{"compound": "As2Br2HfTi", "space_group": "Pm, #6", "system": "2D sheet, 1-layer", "method": "rVV10", "remark": "doubtful", "valence band maximum below the vacuum level [eV]": 5.0}
{"compound": "ZrSeS2", "space_group": "Pm", "system": "sheet, 2 layers", "method": "r2SCAN+D3(BJ)", "remark": "doubtful", "valence band maximum below the vacuum level [eV]": 6.0}
{"compound": "ordered Sn0.25Si0.75(11-20) surface", "space_group": "R3m, #160", "system": "4.1 Å thick hydrogen-passivated film", "method": "DFT (PBE)", "surface formation energy with respect to the bulk and H2 molecules [J/m^2]": 0.130}
{"compound": "half-Heusler AuScSn(110) surface", "system": "slab thickness = 4.5 Å", "method": "vdW-DF-C09", "remark": "doubtful: it includes the strain energy of another functional's geometry", "surface energy γ [J/m^2]": 1.5}
{"compound": "Th4O4Se3S", "space_group": "I4mm", "method": "r2SCAN+D3(BJ)", "m_e* [m0]": 0.50}
{"compound": "CrMo3N4", "space_group": "P-6m2, #187", "method": "r2SCAN meta-GGA", "remark": "doubtful", "density of electronic states g(E) within roughly 0.4 eV on either side of the Fermi level [states/eV per atom]": 0.516}
{"compound": "B2AsSb", "space_group": "P3m1", "system": "(11-20) surface, 5.3 Å film", "method": "PBEsol+D3(BJ)", "work function φ [eV]": 5.3}
{"compound": "PS3Sn", "space_group": "R-3, #148", "system": "2D sheet, 2 monolayers", "method": "DFT-LDA", "valence band maximum below the vacuum level [eV]": 5.7}
{"compound": "N3NbTa2", "space_group": "Amm2, #38", "system": "substitutional carbon impurity at the nitrogen site (next to 4 Nb and 2 Ta), 1/15 substitution", "method": "MACE-MPA-0 (machine-learned potential)", "substitutional energy [eV]": 1.9}
{"compound": "Si5C", "space_group": "C2/m", "system": "Mg substituting for Si (site 1 of 5), 1 in 20", "method": "DFT (PBE)", "substitutional energy [eV]": 1.4}
{"compound": "orthorhombic Te2W", "system": "neutral vacancy on the tungsten sublattice (site 1 of 2), 24-atom host supercell", "method": "PBE+D3(BJ)", "mean outward relaxation of the nearest neighbours around the defect [Å]": 0.044, "maximum atomic displacement in the host lattice [Å]": 0.929}
{"compound": "GaInSSe", "space_group": "P-3m1, #164", "system": "2D sheet, 1-layer", "method": "PBE+D3(BJ)", "heat of formation [eV per atom]": -0.5}